{"formula": "dissociation of Ru(acac)(CO)2* into Ru(CO)2* and acac* on the Ru(10-11) surface", "case": "acac: acetylacetonate", "xc": "RPBE//rev-vdW-DF2", "activation barrier from the adsorbed reactant [eV]": 1.27}
{"formula": "reaction Rh(acac)3* → Rh(CH3C(O)CHC(CH2)O)(acac)2* + H* on Rh(111) precovered with 1.3 acac per nm²", "case": "1.57 nm² cell, acac: acetylacetonate", "xc": "optB88-vdW//rev-vdW-DF2", "remark": "the same calculation in rev-vdW-DF2 missed its lab check on clean surfaces' barriers", "activation barrier from the adsorbed reactant [eV]": 0.51, "energy of the transition state less that on the clean surface, both relative to the gas [eV]": 0.47}
{"formula": "the reaction Mo((CH3)3CN)2(N(CH3)2)* → Mo((CH3)3CN)(N(CH3)2)* + (CH3)3CN* on Mo(110)", "xc": "optB88-vdW//rev-vdW-DF2", "remark": "the same calculation in rev-vdW-DF2 missed its lab check; the saddle has no imaginary mode on a rigid slab", "activation barrier from the adsorbed reactant [eV]": 0.36}
{"formula": "bond-breaking step that turns adsorbed NH2 into adsorbed NH plus hydrogen adatom on N/Ti-terminated TiN(100)", "xc": "r2SCAN+rVV10//rev-vdW-DF2", "remark": "the same calculation in rev-vdW-DF2 missed its lab check", "activation barrier from the adsorbed reactant [eV]": 1.67}
{"formula": "SiI2N(CH3)2(a) → SiIN(CH3)2(a) + I(a) on the Si-terminated (112) face of the tetragonal polymorph of MoSi2", "xc": "RPBE//rev-vdW-DF2", "remark": "the saddle has no imaginary mode on a rigid slab", "activation barrier from the adsorbed reactant [eV]": 0.04}
{"formula": "reaction CH3O* → CH3* + O* on Ru/Si-terminated CsCl-type RuSi(110)", "xc": "RPBE//rev-vdW-DF2", "remark": "the program warned about an electronic state", "activation barrier from the adsorbed reactant [eV]": 1.80}
{"formula": "the reaction Mo(NH3)Cl3* → Mo(NH3)Cl2* + Cl* on Mo/N-terminated β-Mo2N(001)", "xc": "rev-vdW-DF2", "remark": "this method missed its lab check", "activation barrier from the adsorbed reactant [eV]": 0.03}
{"formula": "the reaction CHOH* → CH* + OH* on Ir(111)", "xc": "r2SCAN+rVV10//rev-vdW-DF2", "remark": "the same calculation in rev-vdW-DF2 missed its lab check", "activation barrier from the adsorbed reactant [eV]": 0.56}
{"formula": "the reaction CH2CHCHC* → CHCHCHC* + H* on Al-terminated θ-CuAl2(001)", "xc": "optB88-vdW//rev-vdW-DF2", "remark": "the same calculation in rev-vdW-DF2 missed its lab check", "activation barrier from the adsorbed reactant [eV]": 1.31}
{"formula": "H-transfer step from adsorbed C2H5 to the Cu(111) surface, C2H5* → CH3CH* + H*", "xc": "rev-vdW-DF2", "remark": "this method missed its lab check", "activation barrier from the adsorbed reactant [eV]": 1.13}